When a layer of atomic F on the Ni/Si-terminated NiSi(111) surface (axes b < a < c, 5.2 F atoms/nm²) is calculated with rev-vdW-DF2 (remark: this method missed its lab check on pure metals), the mean adsorption energy per F atom (F taken from gaseous HF minus ½ H2, negative if exothermic) is -1.60 eV.
We ran DD-RSH-CAM (Thomas-Fermi range) on Ga-Zn-O in the amorphous phase, cation composition Ga:Zn = 1:5 (remark: a learned potential made the glass; this method's gaps are too wide, to judge by measurements; larger cells give narrower gaps) and found that its computed E$_{g}$ including tail states is 4.42 eV.
We ran rev-vdW-DF2//r²SCAN+rVV10 on the reaction [C5H14NSi]* + Si2Cl6 → Cl* + [C5H14NSi]Si(SiCl3)Cl2* at a full inhibitor layer of (dimethylamino)trimethylsilane (bound by SiMe3(NMe2) → SiC5H14N* + ½ H2; 2.0 per nm²) on clean tungsten (110) surface (1.48 nm² supercell) (remark: not checked against measurements; an unconfirmed saddle) and found that its apparent activation energy relative to the separated reactants is 0.56 eV and its E$_{a}$ from the adsorbed state is 0.99 eV.
We ran scalar-relativistic r²SCAN on a free pair of neutral carbon and nitrogen atoms (lowest electronic state found, unrestricted calculation) and found that its net unpaired electron count at an internuclear distance of 0.25 Å is 1, its net unpaired electron count at an internuclear distance of 0.3 Å is 1, its net unpaired electron count at an internuclear distance of 0.35 Å is 1, its net unpaired electron count at an internuclear distance of 0.4 Å is 1, its net unpaired electron count at an internuclear distance of 0.45 Å is 1 and its net unpaired electron count at an internuclear distance of 0.5 Å is 1.
When wurtzite Al0.67Sc0.33N with Ga on 16.7% of the cation sites ((0001) film at 0% biaxial strain, one quasi-random Al24Sc16Ga8N48 cell, lowest unconstrained path found for polarization reversal in 48 formula units) is calculated with r2SCAN (remark: not checked against measurements), the barrier height for polarization switching is 70.1 meV per formula unit.
When free-standing monolayer h-BN with one H-functionalized pore (six-atom ring vacancy, one H at each of the 6 rim sites) and a single HCl molecule on the sheet (at the bottom of the physisorption potential well) is calculated with r²SCAN+rVV10, the distance between the center of mass and the sheet midplane is 2.56 angstrom, the in-plane separation between the molecular center of mass (COM) and the center of the defect is 1.25 angstrom, the angle between the line from the molecule's Cl to its H and the normal that points away from the sheet is 139 degrees, the QTAIM charge of the molecule is -0.04 e, the shortest contact distance d$_{min}$ from H in the molecule to N in the sheet is 2.03 angstrom and the Cl-H bond length in the molecule is 1.299 Å.
We ran HSE06 on interstitial oxygen in amorphous indium gallium oxide (In:Ga = 2:1) (site hosting a peroxo group at defect charge 0, one O bound to two In (2.14, 2.15 Å) and the other to three In (2.27, 2.28, 2.63 Å)) (remark: a learned potential made the glass; not checked against measurements, and a related check on crystals missed; a single hole may be bound too weakly; one site in one model; includes a lasting rearrangement of the glass; a lower form of another sort isn't counted) and found that its effective electron–electron correlation energy U is -1.48 eV.
When Si3N4 in P63/m (β-Si3N4-type structure, in uniaxial strain normal to (11-20), lateral lattice held) is calculated with r2SCAN, the bond distance r_Si–N (bond with the largest elongation, ε$_{tensile}$ = 0%) is 1.734 angstrom, the bond distance r_Si–N (bond with the largest elongation, ε$_{tensile}$ = 1.2%) is 1.744 angstrom, the bond distance r_Si–N (bond with the largest elongation, ε$_{tensile}$ = 3%) is 1.759 angstrom, the bond distance r_Si–N (bond with the largest elongation, ε$_{tensile}$ = 6%) is 1.788 angstrom, the bond distance r_Si–N (bond with the largest elongation, ε$_{tensile}$ = 9%) is 1.822 angstrom and the bond distance r_Si–N (bond with the largest elongation, ε$_{tensile}$ = 12%) is 1.862 angstrom.
We ran r²SCAN+rVV10//PBE0-D3(BJ) on the gas-phase reaction SiBr(CH3)3 → Si(CH2)(CH3)2 + HBr (remark: not checked against measurements) and found that its ΔH_298K of reaction is 326.5 kJ mol⁻¹.
When the F_Pd defect 2.3 Å below the Pd(111) surface is calculated with rev-vdW-DF2, the h_F above the clean-surface top atomic plane is -2.47 angstrom, the off-centre displacement of the fluorine atom is 0.21 angstrom, the distance from the fluorine atom to its nearest palladium neighbor is 2.59 angstrom, the F Bader charge is -0.65 e and the largest atomic displacement in the host lattice is 0.09 angstrom.
We ran HSE06 on near-interface oxygen vacancy in a-ZrO$_{2}$/a-Al$_{2}$O$_{3}$ (2.0 Å from interface 2 in a-Al$_{2}$O$_{3}$, coordinated by 3 Al and 1 Zr) (remark: one site in one model; this method missed its lab check) and found that its a$_{iso}$ (91Zr, atom with the most spin, q = +1) is -92.6 MHz.
When the reaction Mo(cht)(CO)2* + H2 → MoH(CO)2(cht·H)* on amorphous Al2O3 with 7.2 OH per nm², carrying the product of Mo(cht)(CO)3 → Mo(cht)(CO)2* + CO (1.11 nm² supercell) is calculated with rev-vdW-DF2//r²SCAN+rVV10 (remark: not checked against measurements; one patch of a glass that a learned potential made; the slab has a lower form), the energy change of reaction from isolated reactants to adsorbed products is 0.69 eV.